Calculated properties

Formula, Symmetry, Theory, Result
SrLi2SiTe4, I222, r²SCAN, crystal density 4.387 g cm⁻³; mean NN distance 2.714 angstrom; unit-cell edge length a 7.486 angstrom; b 7.486 angstrom; lattice parameter c 8.645 angstrom; mean bond length between the Li site and its 5 nearest neighbours 3.109 angstrom
RbTlCuAuI4, C2, HSE, "crystal density 5.143 g cm⁻³; mean NN distance 2.789 angstrom; unit-cell edge length a 12.18 angstrom; b 9.076 angstrom; lattice parameter c 8.466 angstrom; ∠(a, c) of the conventional cell 133.1 deg"
tetragonal Hf4PtAg, #123, r²SCAN, crystal density 14.13 g cm⁻³; mean NN distance 2.929 angstrom; unit-cell edge length a 3.266 angstrom; lattice parameter c 11.20 angstrom; mean bond length between the Ag site and its 8 nearest neighbours 2.997 angstrom
orthorhombic AgAuC2N2S2, #31, GGA-PBEsol, crystal density 4.396 g cm⁻³; mean NN distance 1.521 angstrom; unit-cell edge length a 3.987 angstrom; b 7.064 angstrom; lattice parameter c 11.29 angstrom; average Ag nearest-neighbor distance 2.120 angstrom